We ran optB86b-vdW on r2SCAN geometries on a substitutional Pd impurity at the Ru site in cubic RuAl [Pm-3m] (rich limits set by the pure elements or spontaneous vacancies, ignoring other compounds) (remark: not checked against measurements) and found that its defect formation energy of dissolved Pd, Ru-rich chemical potentials, bulk Pd reference is -0.96 eV and its defect formation energy of dissolved Pd, Al-rich chemical potentials, bulk Pd reference is -2.22 eV. When gaseous MoClBr4 (name: tetrabromochloromolybdenum) is calculated with ωB97M-V//ωB97X-D3(BJ), the Mo 4d AO contribution to the ionized MO (vertical ionization) is 63 %, the Br 4p AO contribution to the ionized MO (vertical ionization) is 35 % and the root-mean-square radius of the orbital emptied on vertical ionisation is 1.8 angstrom. When the gas-phase dissociation ZrCp(OH)3⁺ → Zr(OH)3⁺ + Cp is calculated with ωB97M-V//ωB97X-D3(BJ) (remark: not checked against measurements), the energy of dissociation at 0 K is 2.06 eV. When the reaction HfCl4 → HfCl3* + Cl* at a full inhibitor layer of benzaldehyde (bound by benzaldehyde → C7H5O* + ½ H2; 2.0 per nm²) on W (110), bare (1.48 nm² cell, gas at 10 Pa) is calculated with transition-state theory on r2SCAN+rVV10 (remark: not checked against measurements; from a constrained structure, not a true saddle; the inhibitors move aside, over an unknown barrier; the product can fall back, so it assumes a further step that takes 1 s; with estimated vibrations), the log10(r_net / s⁻¹) per site at 150 °C, competing reactions neglected is 0.6, the log10(r_net / s⁻¹) per site at 250 °C, competing reactions neglected is 0.5 and the log10(r_net / s⁻¹) per site at 350 °C, competing reactions neglected is -1.1. We ran HSE06 (relaxed in HSE06) on an intact H2 molecule in the interstitial space of amorphous In–Ga–Zn oxide (In/Ga/Zn = 1/2/1) (Fermi level at the conduction band minimum, against H2 gas) (remark: a learned potential made the glass; not checked against measurements) and found that its SD of ΔE_f over void-adjacent sites (q = 0, no H2 dissociation) is 0.10 eV. We ran rev-vdW-DF2 on the reaction CH2C(O)O* → CH2* + CO2* on Mo(111) and found that its breaking C–C bond length in the transition state is 2.54 angstrom, its magnitude of the imaginary vibrational wavenumber at the saddle point, slab kept rigid is 97 cm⁻¹, its net atomic Bader charges summed over the adsorbate in the transition state is -1.75 e and its zero-point energy contribution to the forward activation barrier is -0.12 eV. When the (11-27) twin boundary in TaN of WC structure type is calculated with GGA-PBEsol (remark: not checked against measurements), the γ_GB is 2.859 J m⁻². We ran r²SCAN on wurtzite GaN with B on 8.33% of the cation sites ((0001) film at +1% biaxial strain, one quasi-random Ga44B4N48 cell, single domain) (remark: not checked against measurements) and found that its piezoelectric coefficient e33 is 0.69 C/m², its piezoelectric coefficient e31 is -0.25 C/m², its piezoelectric coefficient e15 is -0.16 C/m² and its piezoelectric stress constant e31,f of a clamped thin film is -0.41 C/m². When SiH2(NEt2)2 adsorbed on fluorinated α-Al2O3(0001), with 15.3 bridging F per nm² (coverage 0.73 per nm², intact) is calculated with rev-vdW-DF2//r2SCAN+rVV10 (remark: not checked against measurements), the E_ads (negative for stable adsorption) is -0.48 eV. We ran optB88-vdW//r2SCAN+rVV10 on MoOF4 adsorbed on a full inhibitor layer of acetic acid (bound by AcOH + OH* → C2H3O2* + H2O; 3.4 per nm²) on amorphous SiO2 with 4.1 OH/nm² (1.45 nm² cell) (remark: not checked against measurements; one patch of a glass that a learned potential made; the slab has a lower form) and found that its molecular adsorption energy (negative if bound) is -1.08 eV. We ran r²SCAN on Hf_{i} diffusion in AlN (path: the lowest for long-range travel within one plane, charge +2) (remark: not checked against measurements) and found that its migration energy is 2.57 eV. We ran r2SCAN+rVV10 on an isolated Pt adatom on O-terminated TiN(111) (a full O monolayer in place of the next N layer) (unreacted with the surface) (remark: this method missed its lab check; rests on an intact structure that is metastable against reacting with the surface; an idealized termination) and found that its adatom binding energy E_b, free-atom reference (positive = bound) is 1.79 eV. We ran GGA-PBEsol on the band of the antisymmetric deformation of CH3 bonded to C (mixed with the antisymmetric deformation of CH3 bonded to N; scissor of CH2 bonded to C and N; 8 modes per cell) at the reacting site after the step Hf(NEtMe)4 → Hf(NEtMe)3* + NEtMe* on clean Si(100)-p(2×2) with buckled dimers (1.2 nm² cell) (remark: not checked against measurements; the product may have lower forms) and found that its infrared intensity per cell for polarization perpendicular to the surface is 2.3 km/mol. When a pair of neutral Ag and Lu atoms in vacuum (lowest electronic state found, spin-unrestricted) is calculated with scalar-relativistic r2SCAN, the expectation value of S² at a separation of 1.5 Å is 2.01, the expectation value of S² at a separation of 1.6 Å is 2.01, the expectation value of S² at a separation of 1.8 Å is 0.00, the expectation value of S² at a separation of 2 Å is 0.00, the expectation value of S² at a separation of 2.2 Å is 0.00 and the expectation value of S² at a separation of 2.4 Å is 0.00. When polar orthorhombic (Pca21) ZrO2 with Y on 12.5% of the cation sites and F on 6.25% of the anion sites (stress-free, one quasi-random Zr28Y4O60F4 cell, uniform polarization reversal with oxygen crossing the cation planes, through Pbcm) is calculated with GGA-PBEsol (remark: not checked against measurements), the polarisation switching barrier is 130.8 meV per formula unit, the E_reversed − E_initial (dopants fixed in place) is 1.8 meV per formula unit and the P_s along c (ΔP/2) is 63.1 μC/cm2. We ran r2SCAN+rVV10//rev-vdW-DF2 on the reaction Mo((CH3)3CN)(N(CH3)2)* → Mo(N(CH3)2)* + (CH3)3CN* on Si-terminated Mo3Si(110) (remark: this method puts whole depositions too far uphill) and found that its reaction energy E_rxn, non-interacting separate adsorbates is 0.37 eV. We ran PBEsol (partly with r2SCAN force constants) + T-matrix and Boltzmann transport on Mg on Zn's site in wurtzite ZnO [P63mc] (neutral, 1e20 defects/cm³, averaged over directions) (remark: the same calculation in r2SCAN missed its lab check) and found that its κ_L at 200 K is 69.4 W/m-K, its κ_L at 400 K is 29.6 W/m-K and its κ_L at 600 K is 17.8 W/m-K. We ran r2SCAN+rVV10 on a full inhibitor layer of methanethiol (bound by MeSH → CH3S* + ½ H2) on Cu (111), bare (1.48 nm² cell, 6.1 molecules per nm²) and found that its electronic work function (eWF) is 3.33 eV. When an interstitial Co atom in t-ZrO2 (in the growth that favours it most, with chemical potentials relative to the elements of 0 eV for Co) is calculated with r2SCAN with HSE06 band edges (remark: a lower state may be missing; not checked against measurements), the ΔE_f(q = +5) with the Fermi energy at the VBM is -9.38 eV, the ΔE_f(q = +3) with the Fermi energy at the VBM is -6.23 eV, the ΔE_f(q = +2) with the Fermi energy at the VBM is -3.65 eV, the ΔE_f(q = +1) with the Fermi energy at the VBM is -0.57 eV, the ΔE_f(q = 0) with the Fermi energy at the VBM is 4.33 eV and the ΔE_f(q = -1) with the Fermi energy at the VBM is 9.49 eV. When the gas-phase reaction CuCl(C2Me2) → CuCl + butyne (C2Me2: 2-butyne, butyne: 2-butyne) is calculated with a collision-limit estimate on CCSD(T)//PBE0-D3(BJ) (remark: not checked against measurements), the upper bound on log10(k∞/s⁻¹) at 200 °C is -3.5, the upper bound on log10(k∞/s⁻¹) at 300 °C is 0.1 and the upper bound on log10(k∞/s⁻¹) at 400 °C is 2.6. When an O atom (bonded to 2 In and 2 Zn; 2.72 Å from the defect) at an O vacancy (charge +2; the missing O was bonded to 2 In, 1 Ga and 1 Zn; nearest metals Ga at 2.1 Å, Zn at 2.4 Å, In at 2.4 Å, In at 2.6 Å and Ga at 3.2 Å) in amorphous multicomponent oxide with In, Ga and Zn cations in a mole ratio of 2:1:2 is calculated with r²SCAN (remark: not checked against measurements; a learned potential made the glass; without the cell's charged background, about 0.2 eV higher per unit of positive charge; with the core hole its sign may differ), the initial-state O 1s core-level shift (CLS) from the mean O binding energy in the defect-free film is 0.35 eV and the initial-state O 1s core-level binding energy shift relative to the same atom in the defect-free structure is 0.30 eV. We ran HSE on a MIM capacitor stack with an amorphous Al2O3 dielectric and Mo(110) electrodes (remark: one small model of the interface) and found that its number of electrons gained by the electrode per unit interface area from Bader analysis is -2.06 per nm². We ran LAK on r2SCAN geometries on an O atom (bonded to 2 In, 1 Ga and 1 Zn at 1.91 to 2.30 Å) in non-crystalline InGaZnO4 formed by cooling at 270 kelvin per picosecond (defect-free, quenched sample 1) (remark: such values missed their lab check; a learned potential made the glass) and found that its C_Q (e²qQ/h) of ¹⁷O is -2.52 MHz. When polar orthorhombic (Pca21) ZrO2 with Nd on 6.25% of the cation sites and compensating vacancies on 1.56% of the O sites ((111) film at 0% biaxial strain, one quasi-random Zr30Nd2O63 cell, single domain, axis 1 the long one and 3 along the polarization as counted from fluorite) is calculated with LDA (remark: not checked against measurements), the piezoelectric coefficient e33 is -1.80 C/m², the piezoelectric coefficient e31 is -0.94 C/m², the piezoelectric coefficient e32 is -1.69 C/m², the piezoelectric coefficient e15 is -0.13 C/m² and the piezoelectric coefficient e24 is 0.78 C/m². When perovskite-type SrTiO3 in which barium replaces 1 of the strontium atoms in 4 formula units ((110) film at 0% biaxial strain, space group Pm, pseudocubic axes a ≤ b) is calculated with LDA (remark: the same calculation in PBEsol on the r2SCAN+rVV10 structure missed its lab check; for one orientation of the dopants; its symmetry isn't settled), the optical relative permittivity parallel to a is 6.32, the b-axis optical permittivity is 6.32 and the high-frequency dielectric constant along c is 6.34. We ran HSE06 on r2SCAN+rVV10 geometries on a T-phase (P42/nmc) HfO2 (101) film with 3 layers of metal ions and vacuum on both sides (indexed on a 3.6 × 3.6 × 5.2 Å cell, in-plane lattice relaxed, with areas as cut, bare) (remark: not checked against measurements; the film left that phase as it relaxed, and what it became depends on the search) and found that its surface excess energy per unit area relative to the parent crystal, averaged over both sides is 0.927 J m⁻², its energy with respect to the bulk monoclinic (P21/c) phase is 585.9 meV per cation and its magnitude of the vacuum potential step across the slab is 0.00 eV. When a T-phase (P42/nmc) Hf0.5Zr0.5O2 (101) film with 5 layers of metal ions and vacuum on both sides (indexed on a 3.6 × 3.6 × 5.2 Å cell, Hf and Zr in alternate planes, 1×2 cell, bare) is calculated with r2SCAN+rVV10 (remark: not checked against measurements), the ECoN in cation layer 1 (numbered from the side with the higher vacuum level) is 5.8, the ECoN in cation layer 2 (numbered from the side with the higher vacuum level) is 6.9, the ECoN in cation layer 3 (numbered from the side with the higher vacuum level) is 6.8, the ECoN in cation layer 4 (numbered from the side with the higher vacuum level) is 6.8 and the ECoN in cation layer 5 (numbered from the side with the higher vacuum level) is 5.7. When the vapor-phase conversion of SiHCl3 and SiH2I2 into SiCl3I and SiH3I by exchange of ligands is calculated with transition-state theory with Eckart tunneling on PW6B95-D3(BJ)//ωB97X-D3(BJ) (remark: not checked against measurements), the common logarithm of the high-pressure limiting rate coefficient in cm³ molecule⁻¹ s⁻¹ at 100 °C is -40.4, the common logarithm of the high-pressure limiting rate coefficient in cm³ molecule⁻¹ s⁻¹ at 200 °C is -35.0, the common logarithm of the high-pressure limiting rate coefficient in cm³ molecule⁻¹ s⁻¹ at 300 °C is -31.5 and the common logarithm of the high-pressure limiting rate coefficient in cm³ molecule⁻¹ s⁻¹ at 400 °C is -28.9. When an O atom (bonded to 4 In; 3.14 Å from the defect) at an O vacancy holding one H (charge +1; as H on metal; the missing O was bonded to 3 In; nearest metals In at 2.0 Å, In at 2.2 Å, In at 2.5 Å, In at 3.2 Å and In at 3.7 Å) in amorphous In2O3 is calculated with r²SCAN (remark: such values missed their lab check; a learned potential made the glass), the C_Q (e²qQ/h) of ¹⁷O is -2.10 MHz and the electric-field-gradient (EFG) asymmetry η is 0.27. We ran r²SCAN on the Ia-3 phase of In2O3 in which zirconium substitutes for 6.25% of the indium atoms (1.9×10²¹ dopants per cm³) (periodic array of neutral dopants, site beside 6 O, at the undoped r2SCAN lattice, site symmetry 2, no spin-orbit coupling) (remark: not checked against measurements; another form is close in energy, and other methods may prefer it) and found that its Fermi energy measured from the bottom of the conduction band for rigid filling of the undoped host bands with as many electrons is 1.691 eV and its N(E_F) of the undoped host with rigid bands filled to the same electron concentration is 2.4e+21 per eV per cm³. When Gd,Ta-codoped polar orthorhombic HfO2 (Pca2₁) with 6.25% Gd and 6.25% Ta on the cation sites (stress-free, one quasi-random Hf28Gd2Ta2O64 cell, uniform polarization reversal with the polar and spacer layers swapping roles) is calculated with GGA-PBEsol (remark: not checked against measurements; another path to the same state is lower), the polarisation switching barrier is 77.5 meV per formula unit. When gaseous MoOCl(OiPr)⁻ (doublet, anion of: chloro(isopropoxo)oxomolybdenum) is calculated with PBE0-D3(BJ)//ωB97X-D3(BJ), the quartet-state electronic energy with respect to the doublet state is 0.15 eV.